Task: estimate the r2SCAN + T-matrix and Boltzmann transport result for iodine replacing arsenic in gallium(III) arsenide (q = +2, no scattering by free electrons or holes) (remark: this method missed its lab check on dopants that give free carriers; the defect's scattering is probably a little low).
Answer: defect concentration giving ΔκL/κL,0 = −10% at 300 K 8.7e+18 cm⁻³ and defect concentration giving ΔκL/κL,0 = −50% at 300 K 1.3e+20 cm⁻³

Task: estimate the HSE06 (partly with r2SCAN force constants) + T-matrix and Boltzmann transport result for sodium replacing indium in IGZO (R3m) (ordered structure, charge state -2, phonon-carrier scattering neglected, directionally averaged) (remark: the same calculation in r2SCAN missed its lab check on dopants that give free carriers; the defect's scattering is probably a little low; the change in the bonds probably reaches beyond the atoms calculated; the real, disordered material conducts heat much less well).
Answer: defect concentration giving ΔκL/κL,0 = −10% at 300 K 5.9e+19 cm⁻³ and defect concentration giving ΔκL/κL,0 = −50% at 300 K 9.1e+20 cm⁻³

Q: What does PBEsol (partly with r2SCAN force constants) + T-matrix and Boltzmann transport give for germanium replacing indium in indium(III) nitride (defects of charge +1, no scattering by free electrons or holes, mean over crystal directions) (remark: the same calculation in r2SCAN missed its lab check on dopants that give free carriers; the defect's scattering is probably a little low; the host's gap nearly or wholly closes in this functional)?
A: The defect concentration giving ΔκL/κL,0 = −10% at 300 K is 9e+18 cm⁻³ and the defect concentration giving ΔκL/κL,0 = −50% at 300 K is 1.9e+20 cm⁻³.

Task: estimate the PBEsol (partly with r2SCAN force constants) + T-matrix and Boltzmann transport result for Sn on Ga's site in wurtzite GaN (P63mc) (charge +1, no free-carrier scattering, averaged over directions) (remark: the same calculation in r2SCAN missed its lab check on dopants that give free carriers; the defect's scattering is probably a little low).
Answer: defect concentration giving ΔκL/κL,0 = −10% at 300 K 1.8e+19 cm⁻³ and defect concentration giving ΔκL/κL,0 = −50% at 300 K 2.7e+20 cm⁻³

Task: estimate the PBEsol (partly with r2SCAN force constants) + T-matrix and Boltzmann transport result for lanthanum replacing aluminum in α-aluminium oxide (neutral, La relaxed off-center, directionally averaged) (remark: the same calculation in r2SCAN missed its lab check; may not be converged in the phonon mesh).
Answer: defect concentration giving ΔκL/κL,0 = −10% at 300 K 1.6e+19 cm⁻³ and defect concentration giving ΔκL/κL,0 = −50% at 300 K 2.7e+20 cm⁻³

Task: estimate the PBEsol (partly with r2SCAN force constants) + T-matrix and Boltzmann transport result for La on Si's site in beta-Si3N4 (P63/m) (charge -1, La relaxed off the site, like an interstitial beside a vacancy, no free-carrier scattering, averaged over directions) (remark: the same calculation in r2SCAN missed its lab check on dopants that give free carriers; the defect's scattering is probably a little low; this method makes the pure crystal's conductivity far too high; a defect's relative effect may be much too large).
Answer: defect concentration giving ΔκL/κL,0 = −10% at 300 K 2.4e+18 cm⁻³ and defect concentration giving ΔκL/κL,0 = −50% at 300 K 3.1e+19 cm⁻³

Task: estimate the PBEsol (partly with r2SCAN force constants) + T-matrix and Boltzmann transport result for gallium replacing silicon in 3C-carborundum (q = -1, no scattering by free electrons or holes) (remark: the same calculation in r2SCAN missed its lab check on dopants that give free carriers; the defect's scattering is probably a little low; may not be converged in the phonon mesh).
Answer: defect concentration giving ΔκL/κL,0 = −10% at 300 K 3.8e+18 cm⁻³ and defect concentration giving ΔκL/κL,0 = −50% at 300 K 9e+19 cm⁻³

Q: What does HSE06 (partly with r2SCAN force constants) + T-matrix and Boltzmann transport give for interstitial As in diamond cubic Si (Fd-3m) (charge +1, no free-carrier scattering) (remark: the same calculation in r2SCAN missed its lab check on dopants that give free carriers; from a small supercell, whose images affect the defect strongly)?
A: The defect concentration giving ΔκL/κL,0 = −10% at 300 K is 2.1e+18 cm⁻³ and the defect concentration giving ΔκL/κL,0 = −50% at 300 K is 4.3e+19 cm⁻³.

Task: estimate the PBEsol (partly with r2SCAN force constants) + T-matrix and Boltzmann transport result for palladium replacing germanium in zinc-blende Ge0.5Si0.5 (modeled as ordered, uncharged defect) (remark: the same calculation in r2SCAN missed its lab check; rough, as its electronic state depends on the k-points; the real, disordered material conducts heat much less well; the force constants are rough).
Answer: defect concentration giving ΔκL/κL,0 = −10% at 300 K 6.6e+17 cm⁻³ and defect concentration giving ΔκL/κL,0 = −50% at 300 K 1.4e+19 cm⁻³

Task: estimate the r2SCAN + T-matrix and Boltzmann transport result for chlorine replacing nitrogen in aluminium nitride (neutral, Cl relaxed off-center, directionally averaged) (remark: this method missed its lab check; the change in the bonds probably reaches beyond the atoms calculated).
Answer: defect concentration giving ΔκL/κL,0 = −10% at 300 K 1.6e+18 cm⁻³ and defect concentration giving ΔκL/κL,0 = −50% at 300 K 2.8e+19 cm⁻³

Task: estimate the PBEsol (partly with r2SCAN force constants) + T-matrix and Boltzmann transport result for Cu on In's site in zinc-blende InP (F-43m) (charge -2, no free-carrier scattering) (remark: the same calculation in r2SCAN missed its lab check on dopants that give free carriers; the defect's scattering is probably a little low; the change in the bonds probably reaches beyond the atoms calculated).
Answer: defect concentration giving ΔκL/κL,0 = −10% at 300 K 1.2e+19 cm⁻³ and defect concentration giving ΔκL/κL,0 = −50% at 300 K 2e+20 cm⁻³

Task: estimate the r2SCAN + T-matrix and Boltzmann transport result for selenium replacing oxygen in bixbyite indium sesquioxide (charge-neutral) (remark: this method missed its lab check).
Answer: defect concentration giving ΔκL/κL,0 = −10% at 300 K 3.5e+19 cm⁻³ and defect concentration giving ΔκL/κL,0 = −50% at 300 K 8.1e+20 cm⁻³

Q: What does HSE06 (partly with r2SCAN force constants) + T-matrix and Boltzmann transport give for hydrogen replacing arsenic in aluminium arsenide (charge-neutral defect, H relaxed from the lattice site to an interstitial-like position next to a vacancy) (remark: the same calculation in r2SCAN missed its lab check)?
A: The defect concentration giving ΔκL/κL,0 = −10% at 300 K is 2e+18 cm⁻³ and the defect concentration giving ΔκL/κL,0 = −50% at 300 K is 2.6e+19 cm⁻³.

Q: What does PBEsol (partly with r2SCAN force constants) + T-matrix and Boltzmann transport give for hydrogen replacing nitrogen in c-boron nitride (q = -2, H displaced from the lattice site on relaxation, similar to a vacancy–interstitial complex, without phonon–carrier scattering) (remark: the same calculation in r2SCAN missed its lab check on dopants that give free carriers; the defect's scattering is probably a little low; from a small supercell, whose images affect the defect strongly; rough, as a distortion around the defect is nearly unstable)?
A: The defect concentration giving ΔκL/κL,0 = −10% at 300 K is 4.5e+18 cm⁻³ and the defect concentration giving ΔκL/κL,0 = −50% at 300 K is 5.9e+19 cm⁻³.

Task: estimate the PBEsol (partly with r2SCAN force constants) + T-matrix and Boltzmann transport result for fluorine replacing arsenic in cubic boron monoarsenide (q = -1, spin 1/2, with off-center relaxation of F, phonon-electron scattering omitted) (remark: the same calculation in r2SCAN missed its lab check on dopants that give free carriers; leaves out scattering by the defect's spin or reorientation).
Answer: defect concentration giving ΔκL/κL,0 = −10% at 300 K 3.5e+17 cm⁻³ and defect concentration giving ΔκL/κL,0 = −50% at 300 K 3.6e+18 cm⁻³

Q: What does PBEsol (partly with r2SCAN force constants) + T-matrix and Boltzmann transport give for tantalum replacing boron in cubic boron monophosphide (Ta relaxes away from the ideal site, net defect charge +2, phonon scattering by carriers not included) (remark: the same calculation in r2SCAN missed its lab check on dopants that give free carriers; from a small supercell, whose images affect the defect strongly)?
A: The defect concentration giving ΔκL/κL,0 = −10% at 300 K is 6.8e+17 cm⁻³ and the defect concentration giving ΔκL/κL,0 = −50% at 300 K is 1.4e+19 cm⁻³.